First-principles data

Compound	Space group	System	Method	Result
monoclinic Nb2Cr2C3	C2/m	-	r2SCAN	volume 11 Å³/atom
orthorhombic ThNi5P2	Immm	(110) surface, spin polarisation off	r2SCAN	electron work function 3.4 eV
orthorhombic LiAg2F4	Fddd	-	r2SCAN	energy required to liberate one F2 molecule 3.32 eV per molecule; mass loss as F2 in the first decomposition step 2.2 %
orthorhombic MnCuGa	Imma	(100) surface	r2SCAN	surface energy per unit area 1.4 J/m^2
Zr6RhTe2	P-62m	-	the RPA on formation and cohesion (on r2SCAN's orbitals)	RPA atomization energy per atom 5.80 eV per atom
Ba2Ta5O9	P4/mmm	-	r2SCAN	magnetic moment per atom 0.0 Bohr magnetons per atom
orthorhombic KCu2S3	Cmcm	-	r2SCAN+rVV10	bulk modulus K 37 GPa
orthorhombic LiPtZn3	Cmcm	-	r2SCAN	magnetic moment per atom 0.0 Bohr magnetons per atom